Calculated properties

BiAsO₄ (space group No. 60)
functional: GGA-PBEsol
formation energy: -1.36 eV per atom
experiment: BiAsO4 (phase not stated): formation enthalpy = -795.21 kJ/mol (298.15 K)

HfZn₂ (space group No. 164)
functional: vdW-DF3-opt2
formation energy: -0.15 eV per atom

ScMnPb (space group No. 194)
functional: GGA-PBEsol
formation energy: -0.06 eV per atom

BaCu₂InSn (space group No. 119)
functional: GGA-PBEsol
formation energy: -0.24 eV per atom

CdAg₂VS₄ (space group No. 82)
functional: HSE
formation energy: -0.62 eV per atom

SnGe₅Si₂ (space group No. 160)
functional: PET-MAD-S 1.6 (machine-learned potential)
formation energy: 0.05 eV per atom

NbCoCu₄ (space group No. 216)
functional: SevenNet-0 (machine-learned potential)
formation energy: 0.13 eV per atom

ScCu₂NiB (space group No. 123)
functional: LDA
remark: doubtful: it includes the strain energy of another functional's geometry
formation energy: -0.18 eV per atom

TlRbBi₂S₄ (space group No. 5)
functional: GGA-PBEsol
formation energy: -0.54 eV per atom

SrLaYF₈ (space group No. 5)
functional: PET-MAD-S 1.6+D3(BJ) (machine-learned potential)
formation energy: -4.44 eV per atom

AlSnSbTe₄ (space group No. 160)
functional: optB88-vdW
remark: doubtful: it includes the strain energy of another functional's geometry
formation energy: -0.26 eV per atom

Ti₂RhPtAl₂ (space group No. 187)
functional: MS-PBEl
formation energy: -0.91 eV per atom

VNi₂Ga (space group No. 123)
functional: r²SCAN
formation energy: -0.25 eV per atom

Ba₂MgS₂Cl₂ (space group No. 139)
functional: HSE
formation energy: -2.23 eV per atom

Sr₈IrRu₃ (space group No. 221)
functional: LAK
remark: doubtful: it includes the strain energy of another functional's geometry
formation energy: 0.35 eV per atom

Li₂AlInSeS₃ (space group No. 1)
functional: PET-OMat-S (machine-learned potential)
formation energy: -1.09 eV per atom

ZrTiF₆ (space group No. 225)
functional: LDA
remark: not the ground state; doubtful: it includes the strain energy of another functional's geometry
formation energy: -3.58 eV per atom

In₂Al₂NSb₃ (space group No. 38)
functional: LDA
formation energy: -0.12 eV per atom

Sc₂AsTe (space group No. 166)
functional: HSE
remark: doubtful: it includes the strain energy of another functional's geometry
formation energy: -1.51 eV per atom

Ag2GeSeTe2 (space group Cmc21)
functional: BEEF-vdW
remark: doubtful: it includes the strain energy of another functional's geometry
formation energy: -0.08 eV per atom

Mg₂ZnSi (space group No. 38)
functional: GGA-PBEsol
formation energy: -0.08 eV per atom

MgCd5HfO8 (space group Immm)
functional: r²SCAN
formation energy: -1.89 eV per atom

In₄GaP₄Sb (space group No. 160)
functional: LDA
formation energy: -0.16 eV per atom

W₃Ta₄Mo₅ (space group No. 44)
functional: rev-vdW-DF2
remark: doubtful: it includes the strain energy of another functional's geometry
formation energy: -0.12 eV per atom